Q: What does r²SCAN with a full core hole give for an O atom (of a hydroxyl; neighbours Zn at 2.02 Å (which has 4 O), Zn at 2.06 Å (5 O), Zn at 2.06 Å (4 O); H at 0.975 Å; 0.97 Å from the defect) at interstitial H (charge +1; as a hydroxyl; nearest metals Zn at 2.4 Å, Zn at 2.4 Å, Zn at 2.5 Å, Zn at 2.6 Å and Zn at 2.8 Å) in a-GaZnO (Ga:Zn = 1:5) (remark: such values missed their lab check; a learned potential made the glass; includes a lasting rearrangement of the glass)?
A: The defect-induced shift of the same atom's O K-edge onset is 1.21 eV and the O K-edge XAS centroid shift vs. the same atom in the defect-free structure is 0.56 eV.